Simulation summary

According to DFT (r2SCAN), Si on In's site in CuAu-I ordered InGaAs2 in P-4m2 (In and Ga in alternate (001) planes (the real alloy is mostly random), charge +1, D2d symmetry, local vibrational mode: the highest of 2) has a change in harmonic wavenumber when the defect's silicon-28 atom is replaced by silicon-30 of -10.0 cm^-1.
According to DFT (r2SCAN), a C-on-O substitution neighboring the H interstitial (C_O–H_i) in ferroelectric orthorhombic HfO2 (charge +3, at a 3-fold site of O, C1 symmetry, local vibrational mode: the highest of 5, mainly a stretch of C-H) has a Δω_harm (H→D at the defect) of -810.8 cm^-1, a harmonic H/D frequency ratio with the defect's H replaced by D of 1.367 and a ¹²C→¹³C isotope shift of the harmonic frequency for the defect's C atom of -7.6 cm^-1.
According to DFT (r2SCAN), Hf on Y's site next to Si on Y's site in cubic Y2O3 in Ia-3 (charge 0, C1 symmetry, local vibrational mode: the highest of 3) (remark: its lab check passed, but had no case like this) has a change in harmonic wavenumber when the defect's silicon-28 atom is replaced by silicon-30 of -9.9 cm^-1 and a ¹⁶O → ¹⁸O isotope shift of the harmonic frequency for an O atom 1.70 Å from the defect Si atom of -12.6 cm^-1.
According to DFT (r2SCAN), a P vacancy neighboring the H interstitial (V_P–H_i) in zincblende GaP in F-43m (charge +2, C3v symmetry, local vibrational mode: the highest of 2, mainly a stretch of Ga-H) has a Δω_harm (H→D at the defect) of -447.2 cm^-1 and a harmonic H/D frequency ratio with the defect's H replaced by D of 1.405.
According to DFT (r2SCAN), Al on Ge's site next to interstitial H in α-quartz GeO2 in P3121 (charge 0, C1 symmetry, local vibrational mode: the 3rd highest of 6, in a phonon gap) (remark: its lab check passed, but had no case like this) has a Δω_harm (H→D at the defect) of -19.1 cm^-1, a harmonic H/D frequency ratio with the defect's H replaced by D of 1.029 and a ¹⁶O → ¹⁸O isotope shift of the harmonic frequency for an O atom 0.98 Å from the defect H atom of -5.2 cm^-1.
At the DFT (r2SCAN) level, an As-on-N substitution neighboring a B-on-Ga substitution (As_N–B_Ga) in α-GaN (charge +4, C1 symmetry, local vibrational mode: the 3rd highest of 5 found about its light atoms, mostly of atoms other than the defect's B) (remark: further local modes may be missing; may lie within the host's longitudinal optical band) shows a ¹¹B→¹⁰B isotope shift of the harmonic frequency for the defect's B atom of 2.3 cm^-1.
According to DFT (r2SCAN), substitutional N neighboring the O interstitial (N_Ge–O_i) in diamond-cubic Ge (at the measured lattice, charge -1, C1 symmetry, local vibrational mode: the 2nd highest of 4) has a harmonic wavenumber shift Δν on substituting ¹⁸O for ¹⁶O at the defect's oxygen site of -1.1 cm^-1 and a harmonic ¹⁴N → ¹⁵N isotope shift for the defect N atom of -20.2 cm^-1.
According to DFT (r2SCAN), the C self-interstitial neighboring the O interstitial (C_i–O_i) in 4H-SiC (4H polytype, charge -1, Cs symmetry, local vibrational mode: the 4th highest of 5 found about its light atoms, mostly of atoms other than the defect's C and O, in a phonon gap) (remark: its lab check passed, but had no case like this) has a ¹²C→¹³C isotope shift of the harmonic frequency for the defect's C atom of -1.5 cm^-1 and a harmonic wavenumber shift Δν on substituting ¹⁸O for ¹⁶O at the defect's oxygen site of -1.1 cm^-1.